{"formula": "zirconium manganese ruthenium oxide (Zr₈MnRu₃O₂)", "sg": "R-3m, No. 166", "xc": "DFT-r2SCAN", "bulk elastic modulus [GPa]": 165}
{"formula": "iron indium telluride (FeInTe₂)", "sg": "Fdd2, No. 43", "xc": "r2SCAN+rVV10", "bulk elastic modulus [GPa]": 21}